First-principles data

1. Be-doped AlP (F-43m, 3.8×10²⁰ cm⁻³, 1.56% of Al sites substituted), without spin-orbit coupling, periodic arrangement of neutral dopant atoms, undoped bulk r2SCAN cell dimensions: HSE06 on r2SCAN geometries (remark: not checked against measurements) Fermi level below the valence band edge (undoped host with as many holes in jellium) 0.086 eV
2. fcc Al Σ11 (113)[1-10] symmetric tilt GB with O at the boundary, solute concentration per unit boundary area: 1.08 nm⁻²: PBEsol (remark: the same calculation in r2SCAN missed its lab check) segregation energy from its most stable site in bulk Al (negative if bound) (most stable site) -0.09 eV
3. amorphous In-Ga-Zn oxide (In:Ga:Zn = 1:3:6), O atom (bonded to 1 Ga and 2 Zn; 3.22 Å from the defect) at an O vacancy holding one H (charge +1; as H on metal; the missing O was bonded to 1 Ga and 3 Zn; nearest metals Zn at 1.8 Å, Zn at 1.8 Å, Zn at 2.7 Å, Zn at 2.9 Å and Ga at 2.9 Å): r2SCAN (remark: such values missed their lab check; a learned potential made the glass; includes a lasting rearrangement of the glass) quadrupole coupling C_Q of ¹⁷O 4.27 MHz, field-gradient asymmetry η 0.62
4. β-gallium oxide [No. 12], Ti_Ga–V_Ga complex, +1 charge state, spin-1/2, at Ga sites with 4 and 4 O neighbors at average distances of 1.84 and 1.84 Å respectively, near-C2 symmetry: HSE06 (remark: the ground state is unsure; may be spin-contaminated) net spin on all the Ga atoms -0.01 electrons, net spin on all the O atoms 0.98 electrons, net spin on all the Ti atoms 0.03 electrons
5. rearranged form of amorphous Al2O3 with F, one impact of a neutral 25 eV Ar atom, incident along the normal, on a line that passes 1.32 Å from F 0.7 Å above the top and 1.45 Å from Al 0.5 Å below the top, slab at 0 K, depths below the host's highest atom, negative above it: r2SCAN molecular dynamics (remark: one trajectory, not a mean; a learned potential made the glass) gain in potential energy (at 37 fs) 7.98 eV, gain in potential energy (at 42.1 fs) 8.78 eV, gain in potential energy (at 72.7 fs) 14.75 eV, gain in potential energy (at 108.1 fs) 12.54 eV, gain in potential energy (at 122.8 fs) 10.95 eV, gain in potential energy (at 153.3 fs) 8.79 eV
6. hydroxylated wurtzite ZnO(0001), with 5.6 bridging OH per nm², ordered monolayer of the aminosilane C12H29NSi (O-H* + R-SiMe2(NMe2) → O-SiMe2R* + HNMe2, R = octyl), 2.77 molecules per nm², 1 per cell: rev-vdW-DF2 (remark: this kind of calculation missed its lab check; the polar slab has an unscreened field; such changes were mostly too negative) change in work function on coating (the step in the vacuum level, with no band bending) 0.76 eV
7. PtSi [Pnma], free-standing 1.35 nm diameter [010] nanowire, 34 atoms per repeat, as Pt17Si17, 300 K, current along the wire: RPBE on rescaled r2SCAN geometries (remark: not checked against measurements) ballistic conductance 9.21 G₀, ballistic conductance per cross-sectional area 0.492 ×10¹⁵ S/m², ratio to the bulk's ballistic conductance per area 1.16, ratio to the bulk's conductivity (at the same constant relaxation time) 0.772
8. SiH3SiH2SiH2* → SiH3SiH2* + SiH2* on the Ni/Si-terminated NiSi(010) surface (b < a < c): harmonic transition-state theory on r2SCAN+rVV10//rev-vdW-DF2 (remark: the same calculation in rev-vdW-DF2 missed its lab check on barriers; an adsorbate has partly split; the barrier may be far too high, as the path may not begin at the reactant's lowest pose) log10 of the forward rate constant in s⁻¹ (200 °C) 6.3, log10 of the forward rate constant in s⁻¹ (300 °C) 7.5, log10 of the forward rate constant in s⁻¹ (400 °C) 8.3
9. orthorhombic titanium disilicide [No. 70], random substitution of silicon by aluminum, Si-site fraction 9%, overall site fraction 6.2/100, no phonons, direction-averaged: PBEsol + Kubo-Greenwood residual resistivity 16.3 μΩ cm, residual resistivity per defect concentration 2.6 μΩ cm per % of sites
10. Al/Cu(100) (single adatom, 1.5% biaxial tensile strain): r2SCAN+rVV10 distance to the nearest Cu atom (at its lowest site) 2.42 Å, height above the clean surface's outermost atom (at its lowest site) 1.60 Å, Bader charge (at its lowest site) 0.96 e, magnitude of its Hirshfeld spin moment (at its lowest site) 0.00 μB
11. t-phase HfO2 (P42/nmc) doped with 12.5% La (cation-site basis) and 6.25% F (anion-site basis), cell and ions relaxed to zero stress, single Hf28La4O60F4 SQS cell: HSE06 (remark: the same calculation in r2SCAN+rVV10 missed its lab check; the tetragonal cell is distorted, and is tetragonal only on average) mean static permittivity (at fixed strain) 27.2, lowest principal static permittivity (at fixed strain) 25.1, middle principal static permittivity (at fixed strain) 27.2, highest principal static permittivity (at fixed strain) 29.3
12. HfZrO4 [Pc], Al on Zr's site next to Ta on Hf's site, polar orthorhombic phase, Hf and Zr in alternate (001) planes, charge +1, spin 1/2, about C1 symmetry, nucleus: Zr with 7 O at 2.04 to 2.30 Å, 3.67 Å from the atom with the most spin: HSE06 (remark: a lower, rearranged state exists) net spin on the atom (in its Voronoi cell) -0.001 electrons, net d spin on the atom (in its PAW sphere) -0.001 electrons
13. initially bare In0.5Ga0.5As(110), after adsorbing 12.3 Cl per nm², reaction HCl(g) → Cl(surface) + 1/2 H2(g), 1.46 nm² cell: r2SCAN+rVV10 (remark: this method missed its lab check on metals; a rebuilt layer, which a real surface needn't reach; the alloy is an ordered stand-in) mean reaction energy (from zero up to this coverage) -0.71 eV
14. amorphous In-Ga-Zn oxide (In:Ga:Zn = 2:3:1), Ga atom (bonded to 4 O; 3.89 Å from the defect) at an O vacancy holding one H (charge +1; as H on metal; the missing O was bonded to 2 In, 1 Ga and 1 Zn; nearest metals Ga at 2.1 Å, In at 2.2 Å, Zn at 2.3 Å, In at 2.9 Å and Ga at 3.5 Å): LAK on r2SCAN geometries (remark: such values missed their lab check; a learned potential made the glass) quadrupole coupling C_Q of ⁷¹Ga 10.6 MHz
15. InGaZnO4 [P2/m], Co on Ga's site, Ga and Zn ordered in rows, charge -1, spin 3/2, about Cs symmetry, nucleus: Zn with 4 O at 1.94 to 2.01 Å, 3.31 Å from the atom with the most spin, mean of 2 alike: DD-PBE0 on HSE06 geometries (remark: the sign means little, as η is near 1) quadrupole coupling eQVzz/h of ⁶⁷Zn -8.33 MHz
16. amorphous Ru50Zr50 with one Zr atom replaced by B, sample mean, one value per site: RPBE on r2SCAN geometries (remark: not checked against measurements; a learned potential made the glass; some hops differ from the host atom's; only 1 site gave a value; sites were chosen for an easy hop of the host's atom) binding energy to a neighbouring Zr vacancy (positive if they attract) -0.36 eV
17. gaseous Zn(OAc)2, name: bis(acetato)zinc: G0W0@ωB97X-D3(BJ)//ωB97X-D3(BJ) binding energy of occupied level 1 (counted from the highest, with levels of like energy grouped) 11.0 eV
18. fluorinated bixbyite In2O3(111), with 10.1 F per nm², etch step *InF3 + HF(g) → *InF3-F + H (on 1 O) (HF splitting its H-F bond), at a site with one In that starts bonded to O at 2.09, O at 2.17, O at 2.29, F at 2.11, F at 2.16 and F at 2.24 Å, 1.78 nm² cell: RPBE//r2SCAN+rVV10 (remark: not checked against measurements; the surface has many forms, and lower ones may exist) adsorption energy before reaction (negative if bound) -0.38 eV
19. α-cristobalite SiO2(101) with 4.9 single silanols per nm², reaction O-GaEt2* + O3 → O-GaEt(CH2CH2-OOOH)* (oxidant's insertion; following O-H* + GaEt3 → O-GaEt2* + C2H6; the grafted Ga is bonded to one O and one OH of the surface), 1.63 nm² cell: RPBE//r2SCAN+rVV10 (remark: not checked against measurements; a higher saddle may lie on the way; a lower path may exist; one determinant describes ozone poorly) transition-state energy (relative to the separated reactants) 0.23 eV, reverse barrier 1.61 eV
20. tetragonal molybdenum disilicide [No. 139], Cd diffusing by the vacancy mechanism, substituting for Si, as a complex with a vacant Si site: RPBE on r2SCAN geometries (remark: the same calculation in r2SCAN missed its lab check; may not be converged with the cell's size) activation energy of diffusion at a fixed vacancy concentration 0.78 eV
21. unmodified GaN (10-10) surface, ordered monolayer of the phosphonic acid C4H11O3P (R-PO(OH)2 → RPO3H* + H*, R = butyl, H* on a surface anion), coverage 4.06 molecules nm⁻², 2 per surface cell: BEEF-vdW on rev-vdW-DF2 geometries (remark: not checked against measurements; protons moved, so the layer isn't quite the equation's product) reaction energy per molecule (from the uncoated surface and the gas, negative if favourable) -4.18 eV
22. hexagonal molybdenum monocarbide [No. 187], Os diffusing by the vacancy mechanism, substituting for C, as a complex with a vacant C site: optB86b-vdW on r2SCAN geometries (remark: the same calculation in r2SCAN missed its lab check) activation energy of diffusion at a fixed vacancy concentration 1.77 eV
23. atomic hydrogen adsorbed on the Si-terminated (111) surface of CoSi2 with 5.4 preadsorbed cobalt atoms per nm², surface cell area 1.12 nm²: rev-vdW-DF2 shortest bond from adsorbate H to surface Co 1.58 Å, shortest bond from adsorbate H to surface Si 1.77 Å
24. Si-doped AlSb (F-43m, 5.4×10²⁰ cm⁻³, 3.12% of Al sites substituted), neutral dopants in a periodic supercell, lattice constants fixed at the undoped r2SCAN+rVV10 values, without SOC: r2SCAN (remark: not checked against measurements; its carriers are neither clearly free nor bound) energy of the conduction valley at L relative to the band edge (undoped host) 0.229 eV, energy of the conduction valley at Γ relative to the band edge (undoped host) 0.626 eV
25. the first transition state in the aqueous cleavage of the Sn-N bond of SnF3-NHSn(OH)3 (a cluster model of the oxidised surface of a nitride of Sn) by HF2⁻, 3 further explicit waters, etchant at 1 mol/L, a path on which the metal first binds the new group; at this point: Sn-F forms and H transfer: ωB97M-V/SMD//B3LYP-D4 Sn-N Wiberg bond order (bond to the leaving group) 0.58, intrinsic atomic orbital charge on the central Sn 2.06 e, intrinsic atomic orbital charge on the leaving N -0.95 e, Sn-F Wiberg bond order (forming bond) 0.05
26. the gas-phase ligand exchange Ni(CH2CHCH2)Cp + SiF4 → NiCpF + SiF3CH2CHCH2: ωB97M-V//ωB97X-D3(BJ) (remark: not checked against measurements; spin-contaminated) transition-state enthalpy at 298 K (relative to the separated reactants, singlet path, step 1 of 2) 122.6 kJ/mol
27. amorphous mixed oxide of indium, gallium and zinc in the atomic proportions 1:4:1, Ga atom (bonded to 5 O at 1.85 to 2.00 Å), pristine structure from quench run 4: HSE06 on r2SCAN geometries (remark: such values missed their lab check; a learned potential made the glass) quadrupole coupling C_Q of ⁷¹Ga -7.9 MHz
28. splitting of the silicon model compound Si(SiH3)F2-SiH3 at the Si-Si bond by the HF2⁻ anion in water, 4 additional explicit H₂O, etchant at 1 mol L⁻¹, associative reaction path: PBE0-D3(BJ)/SMD//B3LYP-D4 (remark: this method missed its lab check) Gibbs energy barrier at 25 °C (largest rise from the reactants or any minimum reached first) 58.8 kJ/mol, log10 of the Eyring rate per bond in s⁻¹ (25 °C, 1 mol/L of etchant) 2.5
29. Ru(cymene)(tmm) adsorbed on Ru(0001) precovered with 7.5 NH per nm², 1.59 nm² cell, cymene: p-cymene, tmm: trimethylenemethane: RPBE//rev-vdW-DF2 (remark: the same calculation in rev-vdW-DF2 missed its lab check on clean surfaces; the layer has a lower arrangement that the search missed) adsorption energy (negative if bound) 0.44 eV
30. a-Ga-Zn-O (cation ratio Ga:Zn = 1:1), O atom (neighbours Ga at 1.85 Å (which has 4 O), Zn at 1.94 Å (4 O), Zn at 1.98 Å (4 O), Zn at 2.27 Å (3 O); 4.71 Å from the defect) at an O vacancy holding one H (charge 0; as H on metal; the missing O was bonded to 1 Ga and 3 Zn; nearest metals Zn at 1.9 Å, Zn at 2.1 Å, Ga at 2.1 Å, Zn at 3.0 Å and Ga at 3.3 Å): r2SCAN (remark: a learned potential made the glass; the structure isn't a minimum in HSE06; it may ionize in a larger cell; this form is never the stable one in HSE06) net s spin on the atom (in its PAW sphere) 0.012 electrons, net p spin on the atom (in its PAW sphere) 0.032 electrons
31. the gas-phase ligand exchange PtCl2(CO)2 + In(CH3)3 → Pt(CH3)Cl(CO)2 + In(CH3)2Cl: PW6B95-D3(BJ)//ωB97X-D3(BJ) (remark: not checked against measurements) reaction enthalpy at 298 K -98.9 kJ/mol
32. cubic ordered Mg0.25Zn0.75Se [No. 215], point defect Hf_Mg, ordered alloy, at the chemical-potential limit that minimizes the defect formation energy, μ_Hf = -1.25 eV and μ_Mg = -1.24 eV referenced to the elements: r2SCAN with HSE06 band edges + a polaron self-interaction correction (remark: not checked against measurements) formation energy with Fermi level at valence band top (charge +1) 0.13 eV